First-principles data

When Sm3NpN4 (P2/c) is calculated with r2SCAN, the Np–N nearest-neighbor distance is 2.42 angstrom and the Sm–N nearest-neighbor distance is 2.49 angstrom.
We ran r2SCAN+U on cubic Ca₆PuO₈ (#225) and found that its Pu–O nearest-neighbor distance is 2.21 angstrom and its Ca–O nearest-neighbor distance is 2.41 angstrom.